Simulation summary

[r²SCAN+rVV10] lone Au adatom at a step of Ni(100) whose edge runs along a close-packed row (remark: this method missed its lab check on barriers): hopping barrier on the upper terrace = 0.592 eV, hopping barrier along the step's foot = 0.287 eV, barrier for descending the step by a hop, from its upper edge = 0.956 eV, Ehrlich-Schwoebel barrier by a hop (descent saddle less terrace saddle) = 0.368 eV, barrier for descending the step by exchange, from its upper edge = 1.052 eV, Ehrlich-Schwoebel barrier by exchange (descent saddle less terrace saddle) = 0.464 eV